Q: What does HISS give for Ga_{Sn} in SnTi₃ in Pm3̄m (1 in every 8 substituted)?
A: The density of states within about 0.4 eV of the Fermi level is 0.780 states/eV per atom.

Task: estimate the PBEsol result for the (100) surface of InNi₂La₂ in P4/mbm (11.3-Å-thick slab).
Answer: surface energy 1.22 J/m2

Task: estimate the PBEsol result for CsUTiTe5 in Pmma.
Answer: density of states within about 0.4 eV of the Fermi level 0.931 states/eV per atom, spin polarisation near the Fermi level 60.61 % and largest spin moment on one atom 1.704 μB

Task: estimate the r2SCAN result for In_{Ge} (site 6 of 8) in Sn₅Ge₈Si in Imm2 (1 in every 16 substituted).
Answer: density of states within about 0.4 eV of the Fermi level 0.111 states/eV per atom

Q: What does r2SCAN+SOC give for Cl_{S} (5-fold site) in AgLaBaS₃ in Cmcm (1 in every 18 substituted)?
A: The calculated widest gap near the Fermi level is 2.134 eV and the calculated gap between filled and empty levels is 0.000 eV.

Q: What does r2SCAN give for the (110) surface of Zn₄Rh₅Mg in P4/mmm (4.2-Å-thick slab)?
A: The density of states within about 0.2 eV of the Fermi level is 1.248 states/eV per atom.

Q: What does r2SCAN give for the (010) surface of ScInN₂ in Pmc2₁ (6.1-Å-thick slab)?
A: The surface energy is 1.36 J/m2.

Q: What does r2SCAN+rVV10 give for the (110) surface of AlNbC in P4/nmm (6.6-Å-thick slab)?
A: The work function is 3.89 eV.

Q: What does HISS give for the (101̄0) surface of Ti₃Zr₃Ge₂Si in P6̄2m (12.1-Å-thick slab) (remark: doubtful: it includes the strain energy of another functional's geometry)?
A: The surface energy is 2.40 J/m2.

Task: estimate the r2SCAN result for Ag_{Mg} in CuSc₃Mg₂ in P4/mmm (1 in every 8 substituted).
Answer: substitution energy -0.28 eV

Q: What does r2SCAN give for TiMn₂CoO₆ in R3?
A: The calculated widest gap near the Fermi level is 0.952 eV and the calculated gap between filled and empty levels is 0.952 eV.

Task: estimate the rVV10 result for neutral Hᵢ in Sn₂Te₃ in R3̄m (supercell of 35 atoms).
Answer: density of states within about 0.4 eV of the Fermi level 0.580 states/eV per atom

Task: estimate the rMS-RPBEl result for Cd_{Ag} (site 3 of 3) in Ag₅Zr in P4/mmm (1 in every 20 substituted).
Answer: density of states within about 0.4 eV of the Fermi level 0.496 states/eV per atom

Task: estimate the LDA result for neutral Hᵢ in Al₈Cr in I4/mmm (Cr-rich case, periodic cell with 27 atoms) (remark: doubtful: it includes the strain energy of another functional's geometry).
Answer: formation energy 0.38 eV

Q: What does PBEsol give for U2Ir2Tl in P4/mbm?
A: The calculated band gap is 0.00 eV.

Q: What does PBEsol give for Ge2SnSiO8 in Imm2?
A: The formation energy is -1.97 eV/atom.

Q: What does SCAN+rVV10 give for the (110) surface of rock-salt barium polonide (12.5-Å-thick slab)?
A: The ionization energy is 3.93 eV.

Task: estimate the r2SCAN result for P_{Si} in a sheet of SiC (silicon carbide) (dopant: P, 6.25%).
Answer: calculated widest gap near the Fermi level 1.965 eV and calculated gap between filled and empty levels 0.563 eV

Task: estimate the HSE06 result for the (101̄1) surface of LuYO₃ in R3̄ (9.3-Å-thick slab).
Answer: mean distance to the nearest neighbour 2.128 Å, distance between the film's outermost nuclei 8.655 Å and shortest distance between two atoms 2.054 Å

Q: What does r2SCAN give for Br_{S} in ZnCu₂SiS₂Te₂ in C2 (1 in every 8 substituted)?
A: The lattice constant a is 12.71 Å, the lattice constant b is 5.604 Å, the lattice constant c is 5.628 Å, the mean distance from the doped site to its 4 nearest neighbours is 2.619 Å and the change in volume per atom is 2.625 %.

Task: estimate the rev-vdW-DF2 result for the (110) surface of Ta5Ru in P4/mmm (4.5 Å film) (remark: doubtful: it includes the strain energy of another functional's geometry).
Answer: surface energy 2.86 J/m2

Q: What does HSEsol give for the (101) surface of AgLa₃Mg₂ in P4/mmm (11.0-Å-thick slab)?
A: The density of states within about 0.2 eV of the Fermi level is 0.795 states/eV per atom.

Task: estimate the PBEsol result for the (010) surface of Zn₆HfSc₅ in Cmmm (20.9-Å-thick slab).
Answer: calculated band gap 0.00 eV

Task: estimate the rVV10 result for Se_{Br} (site 3 of 3) in Sc₂H₂ClBr₃ in P3m1 (1 in every 12 substituted) (remark: doubtful: the moment doesn't fit the electron count, so bands are partly filled on this k-mesh).
Answer: calculated widest gap near the Fermi level 2.270 eV and calculated gap between filled and empty levels 0.000 eV

Q: What does HSE06 give for Ni_{Pt} in PtMn₃Nb₂ in P6₃/mmc (1 in every 6 substituted)?
A: The density of states within about 0.4 eV of the Fermi level is 0.572 states/eV per atom.

Task: estimate the PET-OMat-S (machine-learned potential) result for Pt6CuNi3Al6 in I4mm.
Answer: shear modulus (Hill average) 55.92 GPa, Young's modulus (Hill average) 149.8 GPa, highest zone-centre vibration of the computed cell 417.1 cm⁻¹, energy of mixing from Pt3Cu2Al3 and Pt3Ni2Al3 in the P4mm structure -14.79 meV/atom, Poisson's ratio (Hill average) 0.340 and longitudinal speed of sound in a polycrystal 4.468 km/s

Task: estimate the MS1 result for MoAs₂ (molybdenum diarsenide) in Cmc2₁.
Answer: density of states within about 0.2 eV of the Fermi level 0.162 states/eV per atom

Task: estimate the LDA result for a neutral C-on-N antisite (next to 6 Nb) in Ta3Nb2C2N3 in P3m1 (40-atom cell, from the pure elements) (remark: doubtful: it includes the strain energy of another functional's geometry).
Answer: formation energy 3.03 eV

Q: What does HSE12s give for Cs substituting for Ba in Ba2IrGaN in P4/mmm (1 in 12)?
A: The density of states within about 0.4 eV of the Fermi level is 0.522 states/eV per atom.

Task: estimate the GAM result for the (0001) surface of Ti2VMo2 in R-3m (13.5 Å film).
Answer: work function 3.35 eV

Task: estimate the BLYP+D3(BJ) result for the (110) surface of LaBrI₂ in P2₁/m (11.6-Å-thick slab).
Answer: ionization energy 5.91 eV

Task: estimate the r2SCAN result for the (101̄0) surface of Al₃Au₂IrHf₃ in P6̄2m (17.3-Å-thick slab).
Answer: work function 3.65 eV